{"compound": "gaseous CoMe(CO)", "system": "name: carbonyl(methyl)cobalt", "method": "binary-encounter-Bethe (BEB) theory on Hartree-Fock orbitals with an ωB97M-V threshold", "remark": "not checked against measurements; Hartree-Fock's electronic state may differ from DFT's", "maximum total EI cross section [Å²]": 8.46, "electron energy at the peak of the ionisation cross section [eV]": 88}
{"compound": "B-Ta2O5", "space_group": "C2/c", "system": "Br on O's site, on the 4e site with 2 Ta neighbours at a mean 1.91 Å", "method": "r²SCAN", "remark": "this charge state isn't settled", "d_min(Br–Ta), q = 0 [Å]": 2.49, "off-center displacement of Br (charge state 0) [Å]": 0.65}
{"compound": "Ir(111) + 11.8 Cl/nm² (adsorbed on the bare surface)", "system": "reaction 1/2 Cl2(g) → Cl(surface), 0.76 nm² cell", "method": "rev-vdW-DF2//r2SCAN+rVV10", "remark": "r2SCAN+rVV10 missed its lab check; a rebuilt layer, which a real surface needn't reach", "integral reaction energy at this coverage, averaged from zero coverage [eV]": -1.30, "coverage-averaged reaction energy, 7.9 nm⁻² → this coverage [eV]": -0.66}
{"compound": "gas-phase reaction TaCl5 + H2O → TaCl4(OH) + HCl", "method": "ωB97M(2)//PBE0-D3(BJ)", "remark": "not checked against measurements; the barrier from the reactants' complex may be much higher", "apparent enthalpy barrier of the single step at 298 K, relative to infinitely separated reactants [kJ/mol]": 5.1}
{"compound": "an isolated pair of neutral O and Cr atoms", "system": "lowest electronic state found, relative to the separate atoms", "method": "scalar-relativistic LDA", "remark": "not checked against measurements", "E_int at R = 0.125 Å [eV]": 9499.2, "E_int at R = 0.15 Å [eV]": 6918.6, "E_int at R = 0.2 Å [eV]": 3964.4, "E_int at R = 0.25 Å [eV]": 2450.5, "E_int at R = 0.3 Å [eV]": 1616.7, "E_int at R = 0.35 Å [eV]": 1125.7}
{"compound": "AlMe3 adsorbed on fluorinated bixbyite Y2O3(111), with 9.3 F per nm²", "system": "coverage 0.52 per nm², intact", "method": "HSE06-D3//r2SCAN+rVV10", "remark": "not checked against measurements; one of several forms of this termination", "E(adsorbate/surface) − E(surface) − ½E(Al2Me6) [eV]": -1.77}
{"compound": "Si(100)-(2×1):H with one H on each dimer atom", "system": "etch step (*Si)2Si(OH)2 + H2O(g) → (*Si)Si(OH)3 + *SiH (H2O breaking the Si-Si back bond; once the site has reacted with 1 H2O), 1.18 nm² cell", "method": "r2SCAN+rVV10", "remark": "this method missed its lab check on barriers", "forward activation barrier starting from the adsorbed reactant [eV]": 1.32, "transition-state energy relative to the separated reactants [eV]": 0.82, "barrier height for the reverse reaction [eV]": 1.73}
{"compound": "vacuum-separated ZrO₂ (1̄01) slab containing 8 cation layers and constructed from the monoclinic structure (space group P21/c)", "system": "with 4 H2O taken up on each face per 35 Å² cell", "method": "PBEsol on r2SCAN+rVV10 geometries", "remark": "not checked against measurements", "E_rel w.r.t. monoclinic P21/c bulk and H₂O(g) at 0 K [meV per cation]": -180.1}
{"compound": "adsorbed NCCN on Rh(111)", "method": "r2SCAN+rVV10//rev-vdW-DF2", "remark": "the same calculation in rev-vdW-DF2 missed its lab check; the slab's lower magnetic state isn't used", "reaction energy to form it from the gases NH₃, CH₄ and H₂ [eV]": 5.58}
{"compound": "amorphous ternary oxide containing gallium and zinc in a mole ratio of 1 to 5", "system": "O atom (bonded to 1 Ga and 3 Zn at 1.83 to 2.10 Å), defect-free, quenched sample 2", "method": "LAK on r2SCAN geometries", "remark": "such values missed their lab check; a learned potential made the glass", "¹⁷O quadrupole coupling constant (C_Q) [MHz]": -2.31}
{"compound": "pristine copper (111) substrate", "system": "O atom (bonded to C, and to Cu of the surface; accepting an H bond from O) of intact adsorbed hexafluoroacetylacetone (enol), coverage 1.14 per nm²", "method": "r2SCAN on r2SCAN+rVV10 geometries", "ground-state QTAIM charge of O [e]": -1.18, "Bader charge on core-ionised O, counting the hole's positive charge [e]": -0.74, "adsorbate Bader electron gain in the core-hole state (overstates charge transfer)": 0.64}
{"compound": "Hf₀.₅Zr₀.₅O₂ with the monoclinic P21/c structure and dual cation substitution by La (3.12%) and Ta (3.12%)", "system": "stress-free, one quasi-random Hf15Zr15LaTaO64 cell", "method": "LDA", "remark": "not checked against measurements", "total energy relative to the ferroelectric orthorhombic phase (Pca21) [meV per formula unit]": -35.0}
{"compound": "first transition state in the aqueous oxidation of the Si-Si bond of SiH2(OH)-SiH2BH3⁻ (a cluster model of boron-doped silicon) by H2O2", "system": "3 further explicit waters, etchant at 1 mol/L, multistep oxidation; at this point: Si-O forms and 3 H transfers", "method": "ωB97M-V/SMD//B3LYP-D4", "Wiberg bond index (WBI) for the Si-Si bond to the departing group": 0.95, "intrinsic atomic orbital (IAO) charge on the Si center [e]": 0.82, "leaving-silicon IAO charge [e]": 0.28, "Wiberg index of the developing Si···O bond": 0.36}
{"compound": "alpha-cristobalite SiO₂ (101) surface, single silanol coverage 4.9 /nm²", "system": "reaction O-InMe2* + NH3 → O-InMe(NH2)* + CH4 (co-reactant's ligand exchange; following O-H* + InMe3 → O-InMe2* + CH4; the grafted In is bonded to one O and one OH of the surface), 1.63 nm² cell", "method": "transition-state theory on HSE06-D3(BJ)//r2SCAN+rVV10", "remark": "r2SCAN+rVV10 missed its lab check on barriers", "base-10 logarithm of the rate constant (s⁻¹) at 400 °C, with the adsorbed state as the initial state": 3.4}
{"compound": "amorphous InGaZnO_x (In/Ga/Zn molar ratio 4/2/3)", "system": "O atom (of a hydroxyl; neighbours Ga at 1.95 Å (which has 3 O), Zn at 2.26 Å (4 O), In at 2.35 Å (5 O); H at 1.022 Å; 1.02 Å from the defect) at interstitial H (charge -1; as a hydroxyl; nearest metals Zn at 2.3 Å, Ga at 2.3 Å, Zn at 2.6 Å, Zn at 2.7 Å and In at 2.7 Å)", "method": "r²SCAN", "remark": "not checked against measurements; a learned potential made the glass; metals trap two of the electrons, and in HSE06 such forms are almost never as stable as charge +1; without the cell's charged background, about 0.2 eV higher per unit of positive charge; with the core hole its sign may differ", "initial-state O 1s core-level binding energy shift relative to the O average in the defect-free film [eV]": 0.41, "initial-state O 1s core-level binding energy shift relative to the same atom in the defect-free structure [eV]": 0.17}
{"compound": "interstitial oxygen in amorphous InGaZnO₄", "system": "at a site where it rests at charge 0 as a peroxide ion, with O bonded to Ga at 1.86 Å, and O bonded to Zn at 2.01 Å, In at 2.15 Å", "method": "HSE06 (relaxed in HSE06)", "remark": "a learned potential made the glass; not checked against measurements, and a related check on crystals missed; one site in one model", "effective correlation energy U [eV]": -0.88}